r2SCAN+rVV10 run on otherwise H-saturated Si(110), reaction SiH2(g) → SiH2* (addition to dangling bonds; the Si atom bridges the two sites) at two bonded surface atoms (bare Si and bare Si), lateral cell area of 1.25 nm² (remark: a structure isn't fully relaxed) finished: zero-point correction to the reaction energy (from the separated reactants to the product) = 0.18 eV
hybrid DFT (HSE06) run on β-Si3N4, carbon-vacancy pair (C_Si–V_Si), charge 0, spin 1, about C1 symmetry, nucleus: Si with 4 N at 1.72 to 1.74 Å, 1.72 Å from the atom with the most spin (remark: the ground state is unsure; the isotropic part lacks core polarization) finished: isotropic ²⁹Si hyperfine coupling a = 14.5 MHz, axial ²⁹Si hyperfine coupling b (A∥ = a + 2b) = -0.72 MHz
r2SCAN+rVV10 run on coherent epitaxial Ru film on Rh(110), 3 ML (remark: the slab's magnetism may be an artefact) finished: work function = 4.50 eV, shortest distance from the first layer to substrate Rh = 2.67 Å, Bader charge per atom of the first layer = 0.13 e, magnitude of the top layer's Hirshfeld spin moment per atom = 0.06 μB, top layer's d-band centre relative to the Fermi level = -1.54 eV
ωB97M-V/SMD//B3LYP-D4 run on the fourth intermediate in the aqueous cleavage of the Si-O bond of SiF3-OSiH3 (a cluster model of SiO2) by HO2⁻ (keeping its O-O bond), 3 further explicit waters, etchant at 1 mol/L, associative path; at this point: adduct finished: Si-O Wiberg bond order (bond to the leaving group) = 0.35, intrinsic atomic orbital charge on the central Si = 1.93 e, intrinsic atomic orbital charge on the leaving O = -0.84 e
HSE06-D3(BJ)//r2SCAN+rVV10 with a CCSD(T) cluster correction run on F-terminated Si0.5Ge0.5(100)-(2×1) with one F per dimer atom, etch step (*Si)2SiF2 + HF(g) → (*Si)SiF3 + *SiH (HF breaking the Si-Si back bond; once the site has reacted with 1 F2), Si site with initial bond lengths Si–F 1.59 and 1.59 Å, Si–Si 2.33 and 2.34 Å, cleavage of the 2.34 Å bond, 1.22 nm² surface cell (remark: r2SCAN+rVV10 missed its lab check on barriers; one random arrangement of the alloy) finished: activation barrier (from the adsorbed state) = 1.79 eV, transition-state energy (relative to the separated reactants) = 1.41 eV, reverse barrier = 2.66 eV
optB88-vdW//rev-vdW-DF2 run on *CH2CHC → *CHCHC + *H on theta-CuAl2(001) (Al-terminated) (remark: not checked against measurements) finished: reaction energy (each species adsorbed separately) = 0.47 eV
harmonic transition-state theory on optB88-vdW//rev-vdW-DF2 run on dissociation of SiCl2OCH(CH2N(CH3)2)(CH3)* into SiClOCH(CH2N(CH3)2)(CH3)* and Cl* on Si-terminated NiSi2(111) (remark: the same calculation in rev-vdW-DF2 missed its lab check on barriers) finished: log10 of the forward rate constant in s⁻¹ (200 °C) = 3.9, log10 of the forward rate constant in s⁻¹ (300 °C) = 5.6, log10 of the forward rate constant in s⁻¹ (400 °C) = 6.7, log10 of the backward rate constant in s⁻¹ (300 °C, per site at unit coverages) = 8.1
scalar-relativistic LDA run on pair of neutral Sn and Hg atoms in vacuum, lowest electronic state found, head-on collision, vs. center-of-mass energy (remark: not checked against measurements) finished: distance of closest approach (at 1000 eV) = 0.766 Å, distance of closest approach (at 3000 eV) = 0.564 Å
B2GP-PLYP-D3(BJ)//ωB97X-D3(BJ) run on ReBr2⁺ formation from gas-phase ReBr3 (e⁻ + ReBr3 → ReBr2⁺ + Br + 2e⁻) (remark: not checked against measurements) finished: thermochemical threshold energy at 0 K = 11.42 eV
DD-r2SCAN run on monoclinic HfO2 in P2_1/c, cadmium on the hafnium site (Cd_Hf), total magnetization (μB): 1 for q = +1, 0 for q = 0 (remark: the same atoms are lower as another defect; the carrier changes its orbital on the way; the host also self-traps holes; from an extrapolated curve; such barriers missed their lab check, and real ones can be far lower) finished: classical capture barrier from the configuration-coordinate curves (hole capture at charge 0) = 0.00 eV
ωB97M-V//ωB97X-D3(BJ) run on gaseous GaH(NiPr2), name: (diisopropylamido)hydridogallium (remark: not checked against measurements) finished: adiabatic electron affinity = 1.41 eV
RPBE//rev-vdW-DF2 run on Rh(cod)Cp adsorbed on Rh(111) precovered with 5.1 O per nm², 1.57 nm² cell, cod: 1,5-cyclooctadiene (remark: the same calculation in rev-vdW-DF2 missed its lab check on clean surfaces) finished: formation energy (against Rh(cod)Cp(g)) = 0.35 eV, change in adsorption energy from the clean surface (positive if weaker) = 0.16 eV
r2SCAN-D4//ωB97X-D3(BJ) run on bond scission in a free GaCl2(NSi2H6) molecule to form GaCl2 and NSi2H6 (remark: not checked against measurements) finished: bond dissociation energy at 0 K = 3.64 eV
DFT (LDA) run on polar orthorhombic ZrO2 (space group Pca2_1) with 3.12% of the cations replaced by Y and 3.12% by Ta, zero pressure, one Zr30YTaO64 SQS finished: mean static permittivity (at fixed strain) = 24.7, static permittivity along the long axis a (at fixed strain) = 21.4, static permittivity along b (at fixed strain) = 27.0, static permittivity along the polar axis c (at fixed strain) = 25.6
optB88-vdW//rev-vdW-DF2 run on Al(EtCp)(CH3)2 adsorbed on Al-terminated RuAl(100) (remark: the same calculation in rev-vdW-DF2 missed its lab check on binding energies) finished: harmonic free energy of adsorption at 10 Pa (200 °C) = -0.33 eV, harmonic free energy of adsorption at 10 Pa (300 °C) = 0.00 eV, harmonic free energy of adsorption at 10 Pa (400 °C) = 0.31 eV
G0W0 from r2SCAN + r2SCAN+rVV10 relaxation energies run on hexagonal BN, carbon interstitial (C_i) (remark: a lower state may be missing; the host's gap may be too narrow; not converged with the cell's size; not checked against measurements) finished: transition level above valence band (+1/0) = 1.91 eV, transition level above valence band (0/-1) = 2.50 eV, transition level above valence band (-1/-2) = 4.18 eV
DFT (r2SCAN) run on an O vacancy near the interface of monoclinic HfO2(001) on amorphous SiO2, 3.4 Å into the amorphous SiO2 from interface 1, at a site bonded to 2 Si (remark: one site in one model; the same calculation in HSE06 missed its lab check) finished: effective correlation energy U (charge +1) = -0.46 eV, effective correlation energy U (charge 0) = 3.74 eV, effective correlation energy U (charge -1) = -0.07 eV
PBEsol ΔSCF on r2SCAN+rVV10 geometries run on adsorbate-free Ru(0001), surface Ru atom (bonded to 9 Ru, and to 2 C of the adsorbate; 0.1 Å above the adsorbate-free surface's top heavy atom; one of 3 alike) beside intact adsorbed benzaldehyde, at a coverage of 0.99/nm² (remark: its lab check passed, but had no case like this) finished: core-level Ru 3d5/2 binding energy (from the Fermi level, calibrated to one measured line) = 279.72 eV, core-level Ru 3d5/2 binding-energy shift (relative to the substrate's own line) = -0.27 eV
RPBE ΔSCF on r2SCAN+rVV10 geometries run on clean NiSi(010) slab (Miller indices referred to the Pnma cell with b shortest), C atom (bonded to H and 2 C, and to Ni of the surface; one of 2 alike) of intact adsorbed aniline, at a coverage of 0.89/nm² (remark: its lab check passed, but had no case like this; the thin slab distorts; the surface is metastable, as it has a lower form) finished: core-level C 1s binding energy (from the Fermi level, calibrated to one measured line) = 284.42 eV
r2SCAN + T-matrix and Boltzmann transport run on wurtzite GaN, oxygen interstitial (O_i), charge state 0, defect concentration 1×10²⁰ cm⁻³, orientational average (remark: this method missed its lab check; rough, as an atom is too loosely held to be harmonic) finished: lattice thermal conductivity at 300 K (free paths limited by boundaries to 20 nm) = 17.0 W/(m K), lattice thermal conductivity at 300 K (free paths limited by boundaries to 100 nm) = 37.2 W/(m K), lattice thermal conductivity at 300 K (free paths limited by boundaries to 1000 nm) = 62.6 W/(m K)
DFT-PBEsol run on surface-hydroxylated α-Al2O3(0001) with bridge-bonded OH at an areal density of 15.3 nm⁻², band of the symmetric Si-Cl stretch of Cl bonded to Si (mixed with the motion of the slab's own bonds; skeletal bend at Si bonded to three Cl and O; one mode per cell) at the reacting site after the step O-H* + SiCl4 → O-SiCl3* + HCl, A_cell = 1.4 nm² (remark: the product may have lower forms) finished: mean length of the stretching bonds = 2.069 Å
DFT (LDA) run on wurtzite Al0.83Sc0.17N with Ga on 33.3% of the cation sites, stress-free, one quasi-random Al24Ga16Sc8N48 cell, uniform polarization reversal through the layered hexagonal structure (remark: the same calculation in r2SCAN+rVV10 missed its lab check; real films switch at far lower fields) finished: intrinsic coercive field from the path's steepest slope (forward) = 25.0 MV/cm, intrinsic coercive field from the path's steepest slope (backward) = 24.9 MV/cm
rev-vdW-DF2 run on the reaction SiHF3* → SiHF2* + F* on Si-terminated C49-TiSi2(021) (axes a < c < b) finished: Si-F distance in the transition state (breaking bond) = 1.74 Å, magnitude of the transition state's imaginary frequency (rigid slab) = 92 cm-1, net Bader charge on the adsorbate in the transition state = -0.35 e, zero-point correction to the forward barrier = -0.04 eV
ωB97M-V//ωB97X-D3(BJ) run on the gas-phase dissociative electron attachment e⁻ + BH(OMe)2 → BH(OMe)⁻ + OCH3 (remark: not checked against measurements) finished: thermochemical threshold energy at 0 K = 5.67 eV
rev-vdW-DF2 run on reaction MoCp(CO)3* → Mo(CO)3* + (Cp)* on Mo(110) (remark: this method missed its lab check; DFT didn't follow the whole path) finished: activation barrier from the adsorbed reactant = 2.60 eV
LDA on r2SCAN+rVV10 geometries run on freestanding (001)-oriented monoclinic HfO2 (P21/c) thin film with a thickness of 6 cation layers, 2×1 cell, bare, doped with 2 La for Hf and 1 O vacancy per 53 Å² cell, dopants in the second cation layer (remark: not checked against measurements) finished: solution energy (taking up hexagonal La2O3 and giving off monoclinic HfO2) = 0.497 eV per La, change on doping in the vacuum-level step (face near the dopants minus far face) = -1.02 eV
hybrid DFT (HSE06) run on periclase (MgO), osmium on the magnesium site (Os_Mg), minimum-energy configuration at every charge state (remark: not checked against measurements) finished: relaxation volume (charge +2, Fermi level at the valence band top) = 5.2 Å³, relaxation volume (charge +2, Fermi level at the conduction band bottom) = 25.8 Å³
HSE06 on r2SCAN geometries run on amorphous InGaZnO4 of low density (5.24 g/cm³), In atom (bonded to 5 O; 3.12 Å from the defect) at an O vacancy (charge +2; the missing O was bonded to 2 In and 2 Zn; nearest metals Zn at 2.3 Å, Zn at 3.1 Å, In at 3.1 Å and In at 3.2 Å) (remark: such values missed their lab check, which had only other elements; a learned potential made the glass) finished: quadrupole coupling C_Q of ¹¹⁵In = -301 MHz
ωB97M-V//ωB97X-D3(BJ) run on ZnH⁻ formation by gas-phase elimination of atomic I from ZnHI⁻ (remark: not checked against measurements) finished: dissociation energy at 0 K = 3.02 eV
DD-RSH-CAM run on triclinic Ge4Se3S in P-1, arsenic interstitial (As_i), chemically ordered alloy finished: distance from the As atom to its nearest neighbour, S (charge +3) = 2.27 Å, distance from the As atom to its nearest neighbour, Se (charge +1) = 2.37 Å, distance from the As atom to its nearest neighbour, S (charge -1) = 2.19 Å
optB88-vdW//rev-vdW-DF2 run on conversion of the SiCl2OC(CH3)(CHC(CH3)(O)) adsorbate to acetylacetonate and SiCl2 adspecies at the Ru/Si-terminated (110) surface of the CsCl-type phase of RuSi, acac: acetylacetonate (remark: not checked against measurements) finished: reaction energy (each species adsorbed separately) = 0.60 eV
ωB97M-V without VV10//ωB97X-D3(BJ) run on gaseous Si(OMe)3(OEt), name: ethoxytrimethoxysilane (remark: not checked against measurements) finished: mean static electronic polarizability = 14.9 Å³